Simulation summary

BeCd3Te4 in I-42m by the study of doping limits (r2SCAN, against HSE06's band edges) => VBM-referenced Fermi energy at the hole-doping limit -0.41 eV, n-type Fermi-level pinning position below the conduction band edge 0.20 eV
β-Mg3Sb2 by the study of doping limits (r2SCAN, against HSE06's band edges) => VBM-referenced Fermi energy at the hole-doping limit 0.50 eV, n-type Fermi-level pinning position below the conduction band edge -0.12 eV